- chalcopyrite MgGeP2: HSE06 valence band complexity factor N_v*K* from HSE06 0.9, HSE06 hole effective mass along the lightest direction 0.32 m_0, maximum effective mass of holes over all directions with the HSE06 hybrid functional 0.56 m_0, minimum vertical separation between the two highest valence bands near the VBM (HSE06) 0.17 eV, assured N_v*K* for holes (HSE06) 0.9, assured HSE06 hole DOS effective mass 0.43 m_0
- LiScSeS (space group #156), (10-13) face: r2SCAN+rVV10 surface energy γ 0.64 J m⁻²
- chalcopyrite CdSiAs2 (space group #122): r2SCAN+rVV10 G 34 GPa, Young's modulus of elasticity 89 GPa
- ScTa3C4 (space group #65), neutral v_C, μ_C at the C-rich limit: r²SCAN formation energy 0.79 eV
- LaSbS3 (space group P212121): r²SCAN total magnetic moment per atom 0.00 μB/atom
- Ta18Ga6BC5 (space group #12), NM calculation: r²SCAN volumetric mass density 14.14 g/cm3, E_coh per atom 7.36 eV per atom, D(E_F) 0.386 per eV per atom
- NaB6 (space group #221): GGA-PBEsol compression modulus 137 GPa
- AgZn2AlTe4 (space group #82), (102) face: band alignment in G0W0 (on r2SCAN's bands) E_vac − E_VBM at the G0W0 level 6.13 eV, electron affinity χ of the lowest-energy surface from G_0W_0 3.99 eV
- Na2Pd3Tl (space group #166), neutral v_Pd, μ_Pd at the Pd-rich limit: r²SCAN formation energy 1.03 eV
- Mn3FeGe2 (space group #72): r²SCAN minimum anti-site pair energy -0.09 eV
- Na2Mg(SO3)2·2H2O (space group #2): HSE06 calculated bandgap 6.66 eV
- Nb4InC3 (space group #194): r²SCAN cell volume per atom 13.5 A^3/atom
- Cs2LiVO4 (space group #36), (010) face: r²SCAN surface energy γ 0.16 J m⁻²
- Pb3SiO5 (space group #4): HSE06 E_form -1.69 eV per atom
- double perovskite Ba2InNbO6, (100) face: r²SCAN E_ads (NH3, metal/metalloid ion site) -0.93 eV
- Ba3Sb4 (space group #43), (101) face: r2SCAN+rVV10 surface energy γ 0.52 J m⁻²